DFT results

PET-MAD-S 1.6 (machine-learned potential) run on Mg₂Sr₃BaS₄Br₄ (space group Amm2) finished: highest zone-centre vibration of the computed cell = 393.1 cm⁻¹
SevenNet-l3i5 (machine-learned potential) run on Ti₂Zr₂Ca₃BaO₁₂ (space group R3m) finished: highest zone-centre vibration of the computed cell = 860.7 cm⁻¹
SevenNet-0 (machine-learned potential) run on SrCs₂Ge₂Se₄ (space group C2/m) finished: highest zone-centre vibration of the computed cell = 210.4 cm⁻¹
HSE06 run on SnFe₂Sr₂BaO₉ (space group P-3m1) finished: highest zone-centre vibration of the computed cell = 781.4 cm⁻¹, largest spin moment on one atom = 3.679 μB
SevenNet-l3i5 (machine-learned potential) run on Ca3MgLa2Pt4 (space group C222) finished: highest zone-centre vibration of the computed cell = 255.5 cm⁻¹, energy of mixing from Mg2LaPt2 and Ca2LaPt2 in the I4/mmm structure = 14.80 meV/atom
MACE-MPA-0 (machine-learned potential) run on FeCo2SiGe (space group Pmma) finished: highest zone-centre vibration of the computed cell = 393.3 cm⁻¹, energy of mixing from FeCo2Ge2 and FeCo2Si2 in the Pmma structure = -1.536 meV/atom
MACE-MPA-0 (machine-learned potential) run on V₃TiS₈ (space group Immm) finished: highest zone-centre vibration of the computed cell = 366.4 cm⁻¹
EAM (force field) run on W6CoNi3Al6 (space group P-6) finished: highest zone-centre vibration of the computed cell = 295.0 cm⁻¹